{"compound": "Ga_Si near the Si3N4/Al0.25Ga0.75N polar-face interfaces", "system": "2.8 Å into the amorphous Si3N4 from interface 2, the N face, (000-1), of Al0.25Ga0.75N against Si3N4, at a site bonded to 4 N", "method": "TASK", "remark": "one site in one model; one charge is only metastable; the glass itself may hold the carrier; not converged with the cell's size; the same calculation in HSE06 missed its lab check", "-1/-3 trap level above the Al0.25Ga0.75N valence band edge [eV]": 4.43}
{"compound": "Ga_Si near the SiO2/Al0.25Ga0.75N polar-face interfaces", "system": "2.3 Å into the amorphous SiO2 from interface 1, the metal face, (0001), of Al0.25Ga0.75N against SiO2, at a site bonded to 4 O", "method": "HSE06", "remark": "one site in one model; a metastable level; includes a wider rearrangement of the stack; involves a charge at which the stack's own anions bond to each other; not converged with the cell's size; this method missed its lab check", "+1/0 trap level above the Al0.25Ga0.75N valence band edge [eV]": 0.65, "(+1/0) charge transition level below the CBM of Al0.25Ga0.75N [eV]": 3.07, "thermodynamic transition level ε(+1/0) relative to the valence band maximum of amorphous SiO2 [eV]": 1.66, "trap level (+1/0) below E_C of a-SiO2 [eV]": 5.82}
{"compound": "an N vacancy near the interface of Al2O3 on Al0.25Ga0.75N(0001)", "system": "1.5 Å into the Al0.25Ga0.75N from interface 1, the Ga face, (0001), of Al0.25Ga0.75N against Al2O3, at a site bonded to 1 Al + 3 Ga", "method": "HSE06", "remark": "one site in one model; a metastable level; the defect moves or rebonds away from this site; a lower state of another sort isn't counted; not converged with the cell's size; this method missed its lab check", "+3/+2 trap level above the Al0.25Ga0.75N valence band edge [eV]": 1.67, "(+3/+2) charge transition level below the CBM of Al0.25Ga0.75N [eV]": 2.05, "thermodynamic transition level ε(+3/+2) relative to the valence band maximum of amorphous Al2O3 [eV]": 1.89, "trap level (+3/+2) below E_C of a-Al2O3 [eV]": 3.55}